Compound; Symmetry; System; Functional; Remark; Result
ZnO (zinc(II) oxide); -; Si-on-Zn substitution next to a N-on-O substitution, charge +1; DFT-r2SCAN; such values missed their lab check, which had only other elements; "initial-state Zn 2p BE shift vs. the perfect crystal (avg. of 3 atoms, 2.5 Å from defect center) 0.36 eV; initial-state Zn 2p BE shift vs. pristine bulk (one atom, 3.0 Å from defect center) 0.68 eV; initial-state Zn 2p BE shift vs. the perfect crystal (avg. of 2 atoms, 3.3 Å from defect center) 0.73 eV; initial-state Zn 2p BE shift vs. pristine bulk (one atom, 3.4 Å from defect center) 0.70 eV; initial-state Zn 2p BE shift vs. the perfect crystal (avg. of 2 atoms, 3.8 Å from defect center) 0.71 eV; initial-state Zn 2p BE shift vs. pristine bulk (one atom, 4.0 Å from defect center) 0.71 eV"
InGaZnO4; P2/m; Mg on Zn's site next to Zn on Ga's site, Ga and Zn ordered in rows, charge -1; DFT-r2SCAN; such values missed their lab check, which had only other elements; initial-state Zn 2p BE shift vs. pristine bulk (one atom, 4.4 Å from defect center) -0.25 eV